formula & symmetry & case & method & specific surface energy [J/m2] \\
\hline
Cs4IrO4 & C2/m & (010) surface, 6.7 Å film & PBEsol & 0.35 \\
Mn$_2$Fe$_5$ & P$\bar{1}$ & (1 0 0)-oriented surface, 8.7-Å-thick slab & PBEsol & 3.22 \\